{"compound": "In3GaSe3S", "system": "sheet", "method": "GGA-PBEsol", "ionisation energy [eV]": 6.0}
{"compound": "SnGe2SiO8", "space_group": "Cmmm", "system": "neutral point defect V_{O} (next to 2 Ge and 1 Sn), 24-atom supercell, referenced to the pure elements", "method": "MACE-MPA-0 (machine-learned potential)", "defect formation energy [eV]": 3.9}
{"compound": "Ga2AsSb", "space_group": "P3m1", "method": "r²SCAN", "enthalpy of formation [eV/atom]": -0.3}
{"compound": "MgZnGe2O6", "space_group": "C2/c", "method": "LDA", "remark": "doubtful: it includes the strain energy of another functional's geometry", "enthalpy of formation [eV/atom]": -2.1}